Simulation summary

r2SCAN meta-GGA predicts that Nb on the Ti site (next to 6 Ge, 4 Si, 2 Ti and 2 W) in monoclinic Ti3WGe4Si4 [P2, monoclinic] (substitution level 1/6) has an electronic DOS in a window of about ±0.4 eV centered on the Fermi energy of 0.378 states/eV per atom.
MS0 gives hexagonal Zr4C2SbAs [P-6m2, hexagonal] an electronic DOS in a window of about ±0.4 eV centered on the Fermi energy of 0.437 states/eV per atom.
r2SCAN+D3(BJ) predicts that orthorhombic Sc2ZrO [Cmmm, orthorhombic] has an electronic DOS in a window of about ±0.4 eV centered on the Fermi energy of 0.822 states/eV per atom.
DFT (PBEsol) gives a neutral Rh vacancy in HfRh2Al5 [I4/mmm] (40-atom cell) an electronic DOS in a window of about ±0.4 eV centered on the Fermi energy of 0.375 states/eV per atom.